ScPdH3 in Cmcm was studied in r²SCAN, where its superconducting gap variation over the Fermi surface (r2SCAN) equals 47 %, its ξ0 (clean limit, r2SCAN) equals 43 nm, its intrinsic London penetration depth calculated with r²SCAN equals 53 nm, its λ⟨ω²⟩ (r2SCAN) equals 3848 meV² and its ω_log equals 33.8 meV.
Within r²SCAN, TaInS2 in P-6m2 is found to have a superconducting gap variation over the Fermi surface (r2SCAN) of 102 %, a ξ0 (clean limit, r2SCAN) of 428 nm, an intrinsic London penetration depth calculated with r²SCAN of 65 nm, a λ⟨ω²⟩ (r2SCAN) of 201 meV² and a logarithmic average phonon frequency ω_log in r2SCAN of 10.4 meV.